Simulation summary

| crystal | symmetry | system | method | remark | result |
|---|---|---|---|---|---|
| Hg4SSe2Te | R3m | -0.75% biaxial strain in the (10-10) plane | SevenNet-0 (machine-learned potential) | - | strain-induced change in total energy 0.484 meV atom⁻¹; mean biaxial stress (tension positive) -0.334 GPa |
| ZnInI<sub>3</sub> | #12 | - | evGW0@r2SCAN | - | threshold energy for strong absorption (10 per micrometer) 4.837 eV; power reflection coefficient at 589 nm 13.48 %; index of refraction n for 589 nm light 2.160; Im(ñ) at 589 nm 0.000; index of refraction n for 193 nm light 2.671; Im(ñ) at 193 nm 1.883 |
| orthorhombic I | #64 | - | rev-vdW-DF2 | - | CBM effective mass 0.76 m₀ |
| Ni5In3 | Cmmm | -1.6% biaxial strain in the (010) plane | GGA-PBEsol | - | V/N 13.5 A^3/atom |
| MoBaF<sub>6</sub> | #148 | - | GGA-PBEsol | - | lattice constant a 6.364 Å; cell parameter along the c axis 15.63 Å; density ρ 3.155 g/cm^3; mean nearest-neighbour distance 2.032 Å; shortest F–neighbor distance in the first coordination shell 1.957 Å; longest center-to-vertex distance in the F coordination polyhedron 1.957 Å |
| SnHgS | #63 | at 1 GPa | r2SCAN+rVV10 | - | V/N 25.5 A^3/atom |
| AuFe<sub>2</sub>Nb<sub>3</sub> | #123 | - | GGA-PBEsol | without LO-TO splitting | ω<sub>max</sub>(Γ) 267 cm-1 |
| Ga<sub>2</sub>GdSb | #123 | - | SevenNet-l3i5 (machine-learned potential) | - | V/N 23.0 A^3/atom |
| Co<sub>2</sub>Ru<sub>2</sub>NbTi | #44 | +2.25% biaxial strain parallel to (010) | MS-PBEl | - | near-Fermi-level density of states (DOS, window half-width ≈ 0.2 eV) 1.210 states/eV per atom |
| Nb8Ru | I4/mmm | +0.5% uniaxial strain along [100] | SG4 | - | near-Fermi-level density of states (DOS, window half-width ≈ 0.2 eV) 1.009 states/eV per atom |
| C6H3I3 | P212121 | at 1.5 GPa | HSE06+D3 | - | calculated energy band gap 3.95 eV |
| MnCoY<sub>2</sub>CSi<sub>2</sub> | #8 | -3% axial strain in the [001] direction | SevenNet-0 (machine-learned potential) | - | strain-induced change in total energy 5.825 meV atom⁻¹; uniaxial stress σ (positive in tension) -3.863 GPa |